Compound	Symmetry	System	Method	Remark	Result	measured
orthorhombic Pt<sub>3</sub>Si	-	-	optB88-vdW	doubtful: it includes the strain energy of another functional's geometry	formation energy per atom -0.39 eV per atom	Pt3Si (phase not stated): formation enthalpy -210.9 kJ/mol
orthorhombic lanthanum lutetium oxide	-	P<sub>O</sub> (4-fold site), substituted fraction x = 1/24	HSE06	-	calculated largest E<sub>g</sub> near the Fermi energy 2.959 eV; calculated electronic gap between occupied and empty levels 1.505 eV; net magnetic moment of the simulation cell (spin only) 1 μB; highest spin moment of any atom 0.501 μB	undoped LaLuO3 (perovskite, Pnma): optical gap 5.6 eV
La2NiZnO6	R-3	(11-20) surface, 8.2 Å film	r²SCAN	-	electron affinity 5.57 eV	-
TiMoMn<sub>4</sub>	#216	Fe<sub>Mn</sub>, substituted fraction x = 1/16	PBEsol	-	substitution energy 0.02 eV	-
Mg6VFeO8	P4/mmm	neutral V-on-Mg antisite (site 3 of 3), 32-atom cell	r²SCAN	doubtful: the cells may differ in a second way, such as a distortion that only some of them made, so their differences needn't come from the stated change	DOS within ~0.4 eV of E<sub>F</sub> 0.190 states/eV per atom; spin polarization around the Fermi energy 32.12 %	-
BaRuIrGe<sub>2</sub>	#119	(100) slab, 8.5 Å thick film	r2SCAN+SOC	doubtful: it includes the strain energy of another functional's geometry	surface formation energy 1.39 J/m2	-
Pt5Cu4	I4/mmm	(100) surface, 12.1 Å film	LDA	-	DOS within ~0.2 eV of E<sub>F</sub> 1.007 states/eV per atom	-
Ca2Pd4Ga3Sb	P-4m2	neutral Ca-on-Pd antisite (site 1 of 3), 30-atom cell, from the pure elements	r²SCAN	-	energy of formation 1.97 eV	-
RhNi	I41/amd	(100) surface, 5.4 Å film	mBEEF	doubtful	electron work function 4.83 eV	-
Mn<sub>3</sub>Fe<sub>2</sub>Ge<sub>3</sub>	#193	Si<sub>Ge</sub>, substituted fraction x = 1/12	PBEsol	-	lattice parameter a 6.981 Å; length of lattice vector c 4.770 Å; average distance from the impurity site to the 11 nearest atoms 2.501 Å; relative change in mean atomic volume -0.923 %	-
InRhBr6	C2	sheet, 2 layers	TASK	-	electron affinity 4.65 eV	-
BaAgBiTe3	P21/m	-	PET-OMat-S+D3(BJ) (machine-learned potential)	-	cell volume per atom 33.4 Å3/atom	-
Pt<sub>2</sub>AuZn<sub>6</sub>	#12	-	BEEF-vdW	-	calculated band gap 0.00 eV	-
MgTi4O8	F-43m	(001) surface, 12.6 Å film	HSE06	doubtful: it includes the strain energy of another functional's geometry	surface formation energy 0.62 J/m2	-
Zr<sub>5</sub>Ti<sub>2</sub>N<sub>7</sub>	#139	Nb<sub>Ti</sub>, doped with 25% niobium	r²SCAN	-	lattice parameter a 3.191 Å; length of lattice vector c 31.62 Å; average distance from the impurity site to the 6 nearest atoms 2.261 Å; relative change in mean atomic volume 0.560 %	-
GaAl<sub>5</sub>P<sub>3</sub>As<sub>3</sub>	#25	V<sub>As</sub><sup>0</sup> (site 1 of 3), 24-atom supercell, referenced to the pure elements	SevenNet-l3i5 (machine-learned potential)	-	energy of formation 3.62 eV	-
Mg<sub>2</sub>Hg<sub>2</sub>ZnS<sub>5</sub>	#8	V<sub>S</sub><sup>0</sup> (next to 1 Hg, 1 Mg and 2 Zn), supercell size: 30 atoms	M05-2X	-	calculated largest E<sub>g</sub> near the Fermi energy 5.010 eV; calculated electronic gap between occupied and empty levels 5.010 eV	-
InGa<sub>3</sub>Al<sub>2</sub>N<sub>6</sub>	#157	(10-10) slab, 14.5 Å thick film	r²SCAN	-	electron affinity 3.82 eV	-
HfZrNb2Sn2	I4mm	neutral Hf vacancy, 30-atom cell, from the pure elements	PET-MAD-S 1.6 (machine-learned potential)	-	energy of formation 2.71 eV	-
Ag<sub>2</sub>In	#189	Cd<sub>In</sub> (site 1 of 2), doped with 11.1% cadmium	PBEsol	doubtful: the k-mesh, or the interpolation on it, may be too coarse	DOS within ~0.4 eV of E<sub>F</sub> 0.245 states/eV per atom	-
InAlAs2	P3m1	(11-20) surface, 4.1 Å film	HSE06	-	calculated band gap 2.59 eV	-
magnesium silicide	#189	As<sub>Si</sub> (site 2 of 2), substituted fraction x = 1/18	LDA	-	DOS within ~0.4 eV of E<sub>F</sub> 0.237 states/eV per atom	-
Zr<sub>5</sub>Pb<sub>3</sub>P	#193	O<sub>P</sub>, substituted fraction x = 1/4	MS1	-	DOS within ~0.4 eV of E<sub>F</sub> 0.525 states/eV per atom	-
MgIn<sub>9</sub>Ga<sub>2</sub>	#123	Zn<sub>Ga</sub>, substituted fraction x = 1/4	LDA	-	DOS within ~0.4 eV of E<sub>F</sub> 0.424 states/eV per atom	-